DFT results

r2SCAN meta-GGA gives In on the P site (In_P) in InP (indium phosphide) (charge +4, atom: In with 3 P at 2.87 to 2.88 Å and 6 In at 3.07 to 3.57 Å, part of the defect) a ground-state Bader charge of In of 0.37 e and a shift in the QTAIM atomic charge of In from its value in the defect-free crystal of -0.45 e.
ωB97X-D3(BJ) predicts that the reactant complex of the gas-phase abstraction MoO2Cl2 + GeH3 → MoO2Cl + GeH3Cl (doublet) has a ΔS(298 K, 1 bar) relative to separated reactants of -142.7 J/(mol K), a d(Mo–Ge) of the additional bond between the reactants of 2.78 angstrom, a bond order (Mayer) of the additional Mo···Ge bonding interaction between the reactants of 0.48, a q_Hirshfeld (first reactant fragment) of -0.21 e and a net spin population (α − β) on the first reactant moiety of 0.60.
DD-r2SCAN gives a C–Be defect pair (C_N–Be_B) in c-boron nitride (in its lowest form at each charge) (remark: not checked against measurements) an algebraically smallest eigenvalue of Pij, the elastic dipole tensor, in the -1 charge state with EF at the valence-band edge (positive if the crystal expands) of 8.0 eV, a middle eigenvalue of the elastic dipole tensor, charge state -1, EF at the valence band maximum (positive for lattice expansion) of 14.6 eV and a largest principal elastic dipole component, q = -1, Fermi level referenced to and set at the VBM (positive sign for lattice dilation) of 14.6 eV.
r2SCAN+rVV10 gives the etch step (*O)3SiF + HCl(g) → (*O)2SiClF + *OH (HCl breaking the Si-O back bond) on α-quartz SiO2(10-10) at 7.6 vicinal silanol groups/nm² (1.31 nm² cell) a computed Eg of the thin slab before reaction, surface states included of 6.30 eV, a computed transition-state bandgap of the thin slab with surface states of 5.75 eV and a computed electronic band gap of the product-adsorbed thin slab, with surface states included of 6.18 eV.
optB88-vdW on rev-vdW-DF2 geometries gives an ordered monolayer of the thiol C12H26S (R-SH → RS* + ½ H2, R = dodecyl) on adsorbate-free TiC(100) (3.57 molecules per nm², 1 per cell) (remark: not checked against measurements) an average reaction energy per adsorbate (uncoated surface and gas as reference, negative = favourable) of -2.22 eV.
LAK with a full core hole on r2SCAN geometries predicts that an O atom (of a hydroxyl; neighbours Ga at 1.89 Å (which has 5 O), In at 2.22 Å (6 O); H at 0.995 Å; 0.99 Å from the defect) at interstitial H (charge +1; as a hydroxyl; nearest metals Ga at 2.4 Å, Ga at 2.5 Å, In at 2.6 Å, In at 2.9 Å and In at 3.1 Å) in amorphous In-Ga oxide (In:Ga = 1:2) (1 eV broadening, energy scale calibrated to ZnO's measured peak) (remark: not checked against measurements; a learned potential made the glass) has an O K-edge XANES peak height (absolute cross section, peak 1 of 2) of 0.77 Mb and a peak absorption cross section at the oxygen K edge (2nd peak out of 2) of 1.67 Mb.
r2SCAN on HSE06 geometries gives a vacancy–P defect pair (V_Si–P_Si) in 3C-silicon carbide (space group No. 216) (3C polytype, charge 0, spin 3/2, about Cs symmetry, nucleus: Si with 4 C at 1.84 to 1.90 Å, 1.84 Å from the atom with the most spin) (remark: the isotropic part lacks core polarization) a Si-29 contact hyperfine constant of 9.87 MHz and an anisotropic ²⁹Si hyperfine constant b (A∥ = a + 2b) of -0.14 MHz.
r2SCAN+rVV10//rev-vdW-DF2 predicts that the reaction Al(N(CH3)2)2(acac)* → Al(N(CH3)2)(acac)* + N(CH3)2* on Al-terminated NiAl(100) (acac: acetylacetonate) (remark: this method puts whole depositions too far uphill) has a ΔE_rxn (species adsorbed separately) of -0.31 eV.
HSE06 hybrid DFT gives Pt at the Ge position (Pt_Ge) in rutile germanium dioxide (charge +1, spin 1/2, about D2h symmetry, nucleus: Ge with 6 O at 1.85 to 1.92 Å, 2.94 Å from the atom with the most spin, mean of 2 alike) (remark: the isotropic part lacks core polarization) a germanium-73 hyperfine tensor eigenvalue closest to zero of 1.91 MHz, an intermediate-magnitude principal value of the ⁷³Ge hyperfine tensor of 2.00 MHz and a principal ⁷³Ge HFCC of greatest magnitude of 2.04 MHz.
harmonic transition-state theory on optB88-vdW//rev-vdW-DF2 gives the elementary step CH3OH* → CH2OH* + H* on CO-covered Ru(0001) with 9.8 preadsorbed CO per nm² (1.02 nm² cell) (remark: the same calculation in rev-vdW-DF2 missed its lab check on clean surfaces' barriers) a log10 k_fwd (s⁻¹) at 200 °C of 0.5, a log10 k_fwd (s⁻¹) at 300 °C of 2.6, a log10 k_fwd (s⁻¹) at 400 °C of 4.1 and a log₁₀(k_−1/s⁻¹), reverse step, per site with θ = 1 for each reacting adsorbate, T = 300 °C of 4.8.
RPBE on rescaled r2SCAN geometries gives an isolated 1.75 nm thick (0001) slab of TaSi2 (tantalum disilicide) (space group No. 180) (8 atomic layers) (remark: not checked against measurements) an energy per atom relative to the bulk crystal at 0 K of 0.230 eV atom⁻¹ and an excess energy per unit nominal surface area at 0 K of 2.19 J m-2.
transition-state theory with Eckart tunneling on r2SCAN-D4//ωB97X-D3(BJ) gives WOF4 + GeH4 → WH(O)F3 + GeH3F (gas-phase ligand exchange) (remark: not checked against measurements) a decadic logarithm of the reaction rate constant in cm³ per molecule per second at 100 °C in the high-pressure limit of -28.7, a decadic logarithm of the reaction rate constant in cm³ per molecule per second at 200 °C in the high-pressure limit of -25.4, a decadic logarithm of the reaction rate constant in cm³ per molecule per second at 300 °C in the high-pressure limit of -23.2 and a decadic logarithm of the reaction rate constant in cm³ per molecule per second at 400 °C in the high-pressure limit of -21.7.
r2SCAN+rVV10 predicts that vacancy-compensated Sc-doped Zn0.67Mg0.33O in the layered hexagonal phase, kept flat, with 12.5% Sc and 6.25% vacancies per cation site (stress-free, one quasi-random Zn23Mg16Sc6O48 cell) (remark: the same calculation in HSE06 missed its lab check) has a computed bandgap energy (counting any defect levels) of 1.85 eV.
rev-vdW-DF2//r2SCAN+rVV10 predicts that the reaction Ge2H6(g) → GeH3* + GeH3* (dissociative adsorption; GeH3 goes to the Ge atom and GeH3 to the Sn atom) at neighbouring atoms of two dimers in one row (bare Ge and bare Sn) on 2×1-reconstructed Ge(001), otherwise H-terminated (2.56 nm² cell) (remark: not checked against measurements) has an adsorption energy prior to reaction, negative for binding of -0.46 eV and a product energy referenced to the separated reactants of -1.65 eV.
DFT (PBEsol) gives perovskite SrTiO3 with 6 Sr replaced by Nd and 6 Ti by Al in a supercell of 8 formula units (one quasi-random cell, stress-free, space group Amm2, pseudocubic axes a ≤ b ≤ c, single domain at 0 K and fixed strain) (remark: the same calculation in r2SCAN+rVV10 missed its lab check; omits the quantum motion that keeps real SrTiO3 non-polar) a directionally averaged static relative permittivity εr of 31.8, a static κ along the a axis of 33.1, a static relative permittivity along the b axis of 31.2 and a static dielectric constant along c of 31.2.
HISS predicts that an O vacancy near the interface of HfO2 on Si(001) (1.1 Å into the amorphous HfO2 from interface 1, the upper (001) face of Si against HfO2, total charge 0, reaction: the O vacancy + H2 → 2 H on its cations) (remark: one path at one site in one model; the bonds that change differ from those named; an end point may not be fully relaxed; more than one step, with one saddle converged; the reactants have a lower arrangement; not checked against measurements) has an Ea (forward) of 0.70 eV.
B3LYP-D4/C-PCM predicts that the second transition state in the aqueous cleavage of the Si-O bond of Si(CH3)2-O in the ring Si(CH3)2O(SiH2O)3 (a cluster model of a low-k organosilicate) by HF (3 further explicit waters, etchant at 1 mol/L, associative path; at this point: Si-O breaks and 2 H transfers) has an interatomic distance r(Si-O) for the bond to the departing group of 1.928 angstrom and a magnitude of the imaginary vibrational frequency of 468 cm-1.
r2SCAN+rVV10 predicts that polar orthorhombic (Pca21) ZrO2 with Ca on 6.25% of the cation sites and Nb on 12.5% of the cation sites (stress-free, one quasi-random Zr26Nb4Ca2O64 cell) has an average AIM (Bader) charge of Nb of 2.87 e, an average AIM (Bader) charge of Zr of 2.69 e, an average AIM (Bader) charge of Ca of 1.58 e and an average AIM (Bader) charge of O of -1.32 e.
PBEsol on r2SCAN geometries gives Ti at the Ta position (Ti_Ta) in TaN (tantalum nitride) (space group No. 189) (the lowest of the inequivalent sites) (remark: not checked against measurements; may not be converged with the cell's size) a dissolution energy of Ti with elemental bulk Ti and Ta as reference states of -1.39 eV.
PBEsol ΔSCF on r2SCAN+rVV10 geometries predicts that a Si atom (in C5H12CuSi; bonded to 4 C) of the adsorbed product of the step O-H* + Cu(hfac)(vtms) → O-Cu(vtms)* + Hhfac (vtms = vinyltrimethylsilane) on monoclinic HfO2(-111) hydroxylated to 2.3 bridged and 2.3 terminal OH groups/nm² (coverage 0.76 per nm²) (remark: not checked against measurements; the product may have lower forms) has a core-level Si 2p3/2 binding-energy shift (relative to Si bonded to 4 C in gaseous Cu(hfac)(vtms)) of -0.64 eV.
r2SCAN+rVV10 gives the reaction Si-Si + HBr → Si-Br + H-Si of one molecule with one Si-Si bond in hydrogenated amorphous silicon carbide (a-SiC:H, 42 at.% H, Si40C44H60 cell) (at one 2.39 Å bond picked for a low transition state, for a low product and as typical, with the attacked Si bonded to 2 C and 2 Si, and the leaving Si to 1 H, 2 C and 1 Si at angles of 98°, 116° and 116° to the bond, with the molecule beside it, before it reacts) (remark: the glass is a bond-switching model) a net atomic charge on the attacked Si (Bader) of 1.58 e, a Bader charge on the leaving Si atom of 1.99 e, an atoms-in-molecules (AIM) net charge of the molecule's bromine of -0.29 e and an AIM charge on the hydrogen atom being transferred of 0.22 e.
DFT (PBEsol) gives a single platinum adatom at an A-type step, with its square microfacet, on Ag(111) (remark: the same calculation in r2SCAN+rVV10 missed its lab check on barriers; the adatom is metastable, as it's lower once it enters or rearranges the surface) a terrace hopping barrier, upper terrace of 0.085 eV, an Ea for hopping along the step foot of 0.616 eV, a barrier for adatom descent by rolling over the step edge, from the upper-edge site of 0.990 eV, an EES (hopping), descent saddle relative to terrace saddle of 0.790 eV, a step-down diffusion barrier via atomic exchange, relative to the upper-edge site of 0.108 eV and an excess energy of the exchange-descent transition state over the terrace-diffusion transition state of -0.092 eV.
r2SCAN meta-GGA predicts that a N–C defect pair (N_O–C_O) in β-gallium oxide (charge +1, at a 3-fold site of O, C1 symmetry, local vibrational mode: the 2nd highest of 2) (remark: its lab check passed, but had no case like this; may lie within the host's longitudinal optical band) has a vibrational frequency in the harmonic approximation of 828 cm-1 and a harmonic vibrational frequency with the defect's ¹⁴N replaced by ¹⁵N of 822 cm-1.
r2SCAN meta-GGA predicts that P at a vacancy trap on the Si sublattice of MoSi2 (molybdenum disilicide) (space group No. 139) (P next to 5 Mo and 9 Si) (remark: rough, from a coarse k-mesh) has a trace of the relaxation volume tensor of -0.7 Å³.